First-principles data

CaCuP in P63/mmc, Pb substituting for Cu, 1 in 8 by DFT (r2SCAN) => a 4.046 angstrom, lattice parameter c 8.225 angstrom, avg. dopant–NN distance (3 neighbors) 2.647 angstrom, relative change in mean atomic volume 5.770 %